orthorhombic PdRb$_2$F$_3$Br in Amm2 was studied in r²SCAN+rVV10 (remark: doubtful), where its effective mass of electrons equals 1.53 m₀.
Within rVV10, AgBiSBr2 in Cmcm is found to have a calculated maximum gap around the Fermi energy of 0.420 eV and a calculated energy separation between the highest filled and lowest empty states of 0.420 eV.
A (100)-oriented surface of tetragonal Cs$_4$TeHI in I4mm (8.5 Å slab) was studied in WC (remark: doubtful: it includes the strain energy of another functional's geometry), where its E$_{surf}$ equals 0.24 J m⁻².
Substitutional Ba on the Sr site (9-fold site) in tetragonal InIr$_2$Sr$_2$Si in P4mm (substitution level 1/8) was studied in PET-OMAD-S (machine-learned potential), where its substitutional energy equals 0.25 eV.
Within r²SCAN, a (11-20)-oriented surface of rhombohedral GaMo$_2$C in R3m (6.0 Å slab) is found to have an E$_{surf}$ of 2.39 J m⁻².
A neutral Na-site vacancy (site 1 of 2) in orthorhombic ordered Na$_{0.75}$Li$_{0.25}$I in Cmmm (32-atom simulation cell, with respect to the elemental phases) was studied in GGA-PBEsol, where its formation energy E$_f$ equals 3.50 eV.
A neutral Te-site vacancy (next to 2 Cd and 2 Pb) in monoclinic Cd$_5$PbS$_3$Te$_3$ in Cm (36-atom simulation cell, with respect to the elemental phases) was studied in r²SCAN, where its formation energy E$_f$ equals 1.23 eV.
Within r²SCAN, a (110) film of MgZrZn2 (about 9 Å thick, with Ag for the outermost Mg) is found to have a density of states within about 0.2 eV of the Fermi energy of 0.689 states/eV per atom.
Within PET-MAD-S 1.6 (machine-learned potential), a (111)-oriented surface of fluorite-type Ga$_2$Au (10.5 Å slab) is found to have an E$_{surf}$ of 0.75 J m⁻².
Ge substituting for Ga (site 3 of 3) in Sr2Ga3 in C2/c (1 in 18) was studied in GGA-PBEsol, where its substitutional energy equals -0.57 eV.
tetragonal CoFeCaC$_2$ in I-4m2 was studied in MACE-MPA-0 (machine-learned potential), where its c$_{44}$ equals 40.00 GPa and its ν (Hill average) equals 0.248.
Within r²SCAN, substitutional Al on the Pt site in cubic GaIn$_8$Pt$_3$ in Pm-3m (substitution level 1/6) is found to have a density of states within about 0.4 eV of the Fermi energy of 0.311 states/eV per atom.
Substitutional Ca on the W site in orthorhombic WP$_2$ in Cmc2$_1$ (substitution level 1/12) was studied in r²SCAN, where its density of states within about 0.4 eV of the Fermi energy equals 0.225 states/eV per atom.
Within r²SCAN+D3(BJ)-ATM, the (110) surface of VNbO4 in C2/m (11.0 Å film) is found to have a valence band maximum below the vacuum level of 4.84 eV.
K4Li3AgTi2S8 in P1 was studied in GGA-PBEsol (remark: doubtful: the gap is so narrow that the bands may be inverted), where its effective mass of electrons equals 7.23 m₀.
Within DFT-LDA, a (100)-oriented surface of monoclinic Bi$_2$GaIn$_6$ in C2/m (9.2 Å slab) (remark: doubtful: it includes the strain energy of another functional's geometry) is found to have an E$_{surf}$ of 0.47 J m⁻².